Task: estimate the r2SCAN result for the (102) surface plane of ThV₂Si₂N (space group P4/mmm, No. 123).
Answer: work function 3.9 eV